{"formula": "AgGa5Te8", "sg": "P-42m", "xc": "DFT (r2SCAN)", "remark": "doubtful", "electron effective mass m* [m0]": 0.14}
{"formula": "Li3AsSe3S", "sg": "Cm", "xc": "rev-vdW-DF2", "lowest Γ-point phonon frequency excluding acoustic modes (imaginary reported as negative) [1/cm]": 49.63}
{"formula": "FePdCu2", "sg": "P4mm", "case": "uniaxial [100] strain of +2%, laterally clamped", "xc": "EAM (force field)", "strain-induced change in total energy [meV/atom]": 2.689, "axial stress under uniaxial loading (tensile positive) [GPa]": 3.311}
{"formula": "LiSrCuF6", "sg": "P312", "case": "uniaxially strained by +2.25% along [1-100]", "xc": "mBEEF", "mean atomic volume [A^3/atom]": 13.4}